Simulation summary

r2SCAN predicts that an O atom (bonded to 1 In, 1 Ga and 1 Zn; to 2 In, 1 Ga and 1 Zn without the defect; 3.47 Å from the defect) at an O vacancy holding two H (charge 0; as two H on metals; the missing O was bonded to 3 In and 1 Ga; nearest metals Ga at 1.9 Å, In at 2.3 Å, In at 2.4 Å, In at 2.8 Å and In at 3.6 Å) in amorphous InGaZnO4 with a low mass density of 5.53 g cm⁻³ (remark: such values missed their lab check; a learned potential made the glass; includes a lasting rearrangement of the glass) has a C_Q(¹⁷O) of 3.51 MHz and an asymmetry parameter of the nuclear quadrupole interaction of 0.67.